Computed values

According to r2SCAN on HSE06 geometries, a N vacancy next to a Mn-for-Ga substitution in alpha-gallium nitride (charge +3, spin 2, about Cs symmetry, nucleus: Ga with 4 N at 1.93 to 1.99 Å, 3.12 Å from the atom with the most spin, mean of 2 alike) has a ⁶⁹Ga quadrupole coupling constant of 13.6 MHz and an atomic spin population (Voronoi partitioning) of 0.011 electrons.